Crystal; Space group; Case; Theory; Remark; Result
V_O near the interfaces of SiO₂ on polar-terminated Al₀.₂₅Ga₀.₇₅N; -; interface 2, Al₀.₂₅Ga₀.₇₅N (0001̄) (N face)/amorphous SiO₂, d = 5.8 Å into the SiO₂, site bonded to 2 Si atoms; hybrid DFT (HSE06); "one site in one model; this method missed its lab check"; isotropic Si-29 hyperfine coupling constant of the atom with the largest spin density, charge state +1 -1397.1 MHz
amorphous Y2Si2O7; -; reaction Si-O + NH3 → Si-NH2 + H-O of one molecule with one Si-O bond, at one 1.67 Å bond picked as typical, with the attacked Si bonded to 4 O, and the leaving O to 2 Si at an angle of 123° to the bond; transition-state theory on r2SCAN+rVV10; "not checked against measurements; a learned potential made the glass; other bonds change too; includes the molecule's move from another atom, where it may react more easily; rough, as the saddle's unstable mode wasn't resolved; no tunnelling or back reaction"; "log₁₀ A (pre-exponential factor A in s⁻¹, with zero-point correction, 25 °C) 13.6; log₁₀ A (pre-exponential factor A in s⁻¹, with zero-point correction, 400 °C) 13.3; log₁₀ A (pre-exponential factor A in s⁻¹, with zero-point correction, 900 °C) 13.1"
β-Si₃N₄(0001) terminated with 6.0 NH₂ and 6.0 NH groups per nm²; -; "reaction N-H* + N-AlMe(OiPr)* → (N)2Al(OiPr)* + CH4 (later ligand exchange; following N-H* + AlMe2(OiPr) → N-AlMe(OiPr)* + CH4; the grafted Al is bonded to one N and two NH2 of the surface), A_cell = 1.50 nm²"; RPBE//r2SCAN+rVV10; "r2SCAN+rVV10 missed its lab check on barriers; a higher saddle may lie on the way; other bonds change too"; "activation energy 0.79 eV; ΔE‡_rev (adsorbed products → TS) 1.60 eV"
joint attack of HF and H₃O⁺ in water cleaving the Si-O bond in Si(CH₂Cl)(CH₃)₂-OSiH₃, a cluster representing a silylated oxide or low-k film; -; 3 extra explicit H2O, [preassociated etchant] = 1 M, direct route, no adduct; ωB97M-V/SMD//B3LYP-D4; this method missed its lab check; "ΔG(separated reactants → reactant complex) at 25 °C 32.4 kJ/mol; Gibbs free energy of the transition state (Si–F formation, Si–O cleavage, 3 H transfers) relative to the separated reactants at 25 °C 81.6 kJ/mol; relative Gibbs energy of the post-reaction complex (25 °C, separated reactants as zero) 18.8 kJ/mol"
alpha-cristobalite SiO₂ (101) surface, single silanol coverage 4.9 /nm²; -; "reaction O-Cu(acac)* + H2O → O-Cu(OH)* + Hacac (co-reactant's ligand exchange; following O-H* + Cu(acac)2 → O-Cu(acac)* + Hacac; the grafted Cu is bonded to one O of the surface), in-plane supercell area 1.63 nm²"; HSE06-D3(BJ)//r2SCAN+rVV10; not checked against measurements; "adsorption energy of the reactant before it reacts (negative values mean binding) -0.89 eV; reaction energy from separated reactants to separated products 1.00 eV; E_rxn with the gaseous product still adsorbed, relative to the separated reactants 0.23 eV; desorption energy E_des (gaseous product) 0.77 eV"
amorphous In₂O₃; -; O atom (bonded to 4 In at 2.10 to 2.23 Å), pristine, quenched model 7; LAK on r2SCAN geometries; "such values missed their lab check; a learned potential made the glass"; ¹⁷O quadrupolar coupling constant C_Q 4.20 MHz
alpha-Al2O3; R-3c; Si on Al's site next to Si on Al's site, charge +1, spin 1/2, about C1 symmetry, nucleus: Si with 6 O at 1.70 to 1.89 Å, part of the defect, 3.77 Å from the atom with the most spin; PBEsol on HSE06 geometries; this charge is never the stable one; net spin within the atom's Voronoi cell 0.008 electrons
W diffusion along the Σ13 (510)[001] symmetric tilt grain boundary in bcc Mo; -; -; RPBE; "the same calculation in r2SCAN missed its lab check; may depend on the cell's width"; "activation energy in the easiest direction minus the bulk value -1.77 eV; minimum Q_gb plus segregation energy, relative to lattice diffusion -1.78 eV"
orthorhombic CaNiIn₄; Cmcm; -; RPBE; not checked against measurements; "(ħω_p,a)² 30.0 eV²; square of the intraband plasma energy along the b axis 17.8 eV²; (ħω_p,c)² 21.8 eV²"
TiN; Fm3̄m; ordered Fe-for-Ti substitution (1 per 8 Ti sites), neutral Ti7FeN8 cell of symmetry Fm-3m, in tension along [100], other stresses relaxed; DFT (r2SCAN); -; "d_min(Fe–N) at peak stress (neighbor pairs of the unstrained lattice) 2.09 Å; largest separation of initially neighbouring iron and nitrogen atoms at the highest stress reached 2.57 Å; d_min(Ti–N) at peak stress (neighbor pairs of the unstrained lattice) 2.05 Å; largest separation of initially neighbouring titanium and nitrogen atoms at the highest stress reached 2.43 Å"
HfO2; Pca21; Lu on Hf's site, charge +1, spin 1, about C1 symmetry, nucleus: Hf with 7 O at 2.02 to 2.18 Å, 3.13 Å from the atom with the most spin; r2SCAN on HSE06 geometries; "a lower, rearranged state exists; the electron may be partly the host's own; the isotropic part lacks core polarization"; "isotropic hyperfine coupling constant of ¹⁷⁷Hf -13.3 MHz; ¹⁷⁷Hf dipolar HFC A_dip (A∥ = A_iso + 2A_dip) 0.34 MHz"
Si2H6 adsorbed on Si-terminated C54-TiSi2(111) precovered with 3.9 (Cp) per nm²; -; slab cell with a surface area of 1.82 nm²; r2SCAN+rVV10//rev-vdW-DF2; "the layer has a lower arrangement that the search missed; a rough estimate, and no saddle"; energy required to push the molecule through the adsorbed layer, relative to the gas 0.72 eV
sphalerite (ZnS); -; lead-for-zinc substitution (Pb_Zn); DFT (r2SCAN); -; "shortest Pb–S bond length, q = +2 2.51 Å; distance of the Pb atom from the lattice site, charge +2 0.06 Å; shortest Pb–S bond length, q = +1 2.60 Å; distance of the Pb atom from the lattice site, charge +1 0.05 Å"
the reactant complex of the gas-phase ligand exchange Nb(CH3O)5 + AlCl3 → Nb(CH3O)4Cl + Al(CH3O)Cl2; -; singlet; r2SCAN-D4//ωB97X-D3(BJ); not checked against measurements; enthalpy minus the summed enthalpies of the isolated reactants, all at 298 K -173.5 kJ/mol
Al(acac)(CH₃)₂(ads) on Cu(111); -; acac: acetylacetonate; rev-vdW-DF2; -; "d_max(Al-C) within the adsorbate 1.98 Å; longest C–C bond in the adsorbed species 1.50 Å; intra-adsorbate Al–O bond length 1.84 Å; intra-adsorbate C–O bond length 1.29 Å"
hexagonal WC; P6̄m2; beryllium-for-carbon substitution (Be_C); optB86b-vdW on r2SCAN geometries; not checked against measurements; Be impurity formation energy, referenced to bulk Be and diamond 3.60 eV
wurtzite GaN; P6₃mc; complex of an aluminum-for-gallium substitution and a fluorine-for-nitrogen substitution (Al_Ga–F_N), charge +1, spin 1/2, about Cs symmetry, nucleus: Ga with 3 N at 1.94 Å, with the most spin; PBEsol on HSE06 geometries; "this charge is never the stable one; the isotropic part lacks core polarization"; "⁶⁹Ga isotropic hyperfine coupling 1284 MHz; dipolar hyperfine coupling T(⁶⁹Ga) (A∥ = A_iso + 2T) 67.6 MHz"
4H-SiC(0001) surface with each topmost Si atom terminated by one H atom; -; etch step (*C)3Si(OH) + H2O(g) → (*C)2Si(OH)2 + *CH (H2O breaking the Si-C back bond), A_cell = 0.98 nm²; r2SCAN+rVV10; on the hexagonally stacked one of this polytype's two terraces; "d(Si–O) of the new bond in the product 1.66 Å; d(C–H) of the new bond in the product 1.08 Å"
HfF₄(100); -; ligand transfer F* + SiBr4 → Br* + SiFBr3, which hands Br to a top Hf atom (originally bonded to 6 F), 1.52 nm² slab cell; HSE06-D3(BJ)//r2SCAN+rVV10; r2SCAN+rVV10 missed its lab check on barriers; "activation barrier relative to the adsorbed state 0.85 eV; ΔE_TS (relative to the separated reactants) 0.23 eV; barrier for the reverse step, starting from the adsorbed products 0.94 eV"
Sb substitution for Si at the Si-terminated CoSi₂(111) ∥ bilayer graphene CSL interface; -; 1 solute per 1.10 nm², 3:7 surface-cell coincidence, twist 10.9°, graphene strain 0.1% and 0.1%; RPBE+D4; "the same calculation in r2SCAN missed its lab check; an idealized interface, with no sites tried inside the graphene"; ΔW_sep per solute atom (Rice-Wang), solute on the CoSi₂ fracture surface, negative for embrittlement -0.01 eV
cubic Y2O3; Ia-3; Al on Y's site next to interstitial O, charge +1, spin 1/2, on the Y site with 6 O at a mean 2.28 Å, about C1 symmetry, nucleus: Y with 6 O at 2.22 to 2.36 Å, 2.32 Å from the atom with the most spin; r2SCAN on HSE06 geometries; this charge is never the stable one; net spin within the atom's Voronoi cell -0.007 electrons
amorphous HfOF₂; -; reaction Hf* + 4 F* + 2 SiH4(g) → Hf vacancy + HfH2F2(g) + 2 SiH3F(g) at a top Hf atom (originally bonded to 6 F), 1.39 nm² slab cell; ωB97M-V//r2SCAN+rVV10; "r2SCAN+rVV10 missed its lab check on which materials etch; one site of one small amorphous model"; overall reaction energy, normalized per atom removed 5.05 eV
reaction Rh(CH2CHCHCH2)(Cp)* → Rh(Cp)* + CH2CHCHCH2* on Rh(111) precovered with 10.2 O per nm²; -; slab cell with a surface area of 1.57 nm²; harmonic transition-state theory on optB88-vdW//rev-vdW-DF2; "the same calculation in rev-vdW-DF2 missed its lab check on clean surfaces' barriers; any barrier to entering the layer is left out; DFT didn't follow the whole path; may be too fast, as any rise to the separated fragments isn't counted"; log₁₀ of the reaction probability per gas-surface collision at 300 °C, without blocking by the layer 0.0
BN; F-43m; Pt on B's site; G0W0 from r2SCAN + r2SCAN relaxation energies; "not converged with the cell's size; spin-orbit coupling matters here, and is left out; less sure for a partly filled d or f shell; a charge may not be stable; an unsure finite-size correction; the host's gap may be too narrow; not checked against measurements"; (3-/2-) charge transition level above the VBM 6.16 eV
the reaction CH3CH(CH3)OH* → CH3C(CH3)OH* + H* on Ir(111) precovered with 7.8 Cl per nm²; -; 1.03 nm² cell; optB88-vdW//rev-vdW-DF2; "the same calculation in rev-vdW-DF2 missed its lab check on clean surfaces' barriers; the barrier may be too high, as the path starts above the reactants' lowest state; the search may have missed a lower arrangement of the layer; the barrier may be too low, as DFT didn't follow the whole path; any barrier to entering the layer is left out"; E_TS − E(gas-phase reactant) 0.08 eV
AlN(10-10), with one NH2 on each top Al and one H on each top N; -; "band of the bend of NH bonded to three Al (the lower in wavenumber of 2 such; one mode per cell) at the reacting site before the step N-H* + MoO2Cl2 → N-MoO2Cl* + HCl, 0.9 nm² cell"; r2SCAN+rVV10; not checked against measurements; I_IR per cell (E ⊥ surface) 1.0 km/mol
In-Ga-O in the amorphous phase (In:Ga at. ratio 1:5); -; "O atom (bonded to 3 Ga; 2.73 Å from the defect) at an O vacancy holding two H (charge +2; as one H on metal and a hydroxyl; the missing O was bonded to 1 In and 2 Ga; nearest metals Ga at 1.8 Å, Ga at 1.9 Å, In at 2.3 Å, Ga at 3.1 Å and Ga at 3.3 Å)"; HSE06 on r2SCAN geometries; "such values missed their lab check; a learned potential made the glass"; ¹⁷O quadrupolar coupling constant C_Q 4.67 MHz
Re-doped InGaZnO₄ (R3m, 11.1% of In sites substituted, 1.4×10²¹ cm⁻³); -; crystalline, separate Ga and Zn layers, periodic dopants (q = 0), undoped r2SCAN cell, w/o SOC; HSE06 on r2SCAN geometries; "not checked against measurements; unreliable, as the coarse k-mesh may polarize the carriers falsely"; "net magnetic moment per dopant 3 μB; site-projected magnetic moment of Re 2.44 μB; magnetic moment on the nearest neighbors of Re 0.11 μB"
non-crystalline InGaZnO₄ carrying 6.9 OH per nm² of surface; -; "surface O atom (bonded to Ga, and to Mo of the adsorbate; 1.3 Å below the adsorbate-free surface's top heavy atom; one of 2 alike) beside the adsorbed product of the step O-H* + O-MoF5* → (O)2MoF4* + HF (earlier: MoF6 binds at O-H and loses F as HF), surface coverage 0.86 nm⁻²"; PBEsol ΔSCF on r2SCAN+rVV10 geometries; "its lab check passed, but had no case like this; one small patch, and a learned potential made the glass; the surface is metastable, as it has a lower form; the product may have lower forms; less sure, as electrons probably drifted into a level that the hole pulls down"; "O 1s binding energy (referenced to the vacuum level of the adsorbate-free surface, calibrated to one measured line) 536.31 eV; O 1s CLS relative to the substrate component 1.66 eV"
F_O in amorphous Ga-Zn oxide (Ga:Zn = 2:1); -; 3-fold O site, pre-defect bonds to Ga of 1.89/1.93/1.96 Å; DFT (r2SCAN); "a learned potential made the glass; not checked against measurements; one site in one model; one of its charges may have a lower form; includes a lasting rearrangement of the glass"; (-/+) charge transition level below the CBM -0.29 eV
zinc-blende Si₀.₅Ge₀.₅; -; silver-for-silicon substitution (Ag_Si), an ordered alloy, charge +1, spin 1, about Cs symmetry, nucleus: Si with 4 Ge at 2.40 Å, 5.97 Å from the atom with the most spin, mean of 4 alike; hybrid DFT (HSE06); the isotropic part lacks core polarization; "isotropic HFCC of ²⁹Si -3.56 MHz; b(²⁹Si) (A∥ = a + 2b) -1.23 MHz"
CO₂* scission to CO* + O* on Si-terminated ZrSi₂ (021) (axis convention c < a < b); -; -; optB88-vdW//rev-vdW-DF2; the same calculation in rev-vdW-DF2 missed its lab check; "activation energy from the adsorbed reactant 0.34 eV; E_TS − E(gas-phase reactant) -0.46 eV"